Simulation summary

Within PET-MAD-S 1.6 (machine-learned potential), In2Ga3BP6 [Pmm2] is found to have a volume of 20.3 Å³ per atom.

Ni2C [No. 189] was studied in r2SCAN, where its volume equals 8.5 Å³ per atom.

Within r²SCAN+rVV10, Hf2MnFeRu4 [No. 139] is found to have a volume of 15.0 Å³ per atom.

Within r2SCAN, SrMgAgSn2 [No. 119] (-3% uniaxial strain parallel to [001]) is found to have a volume of 26.2 Å³ per atom.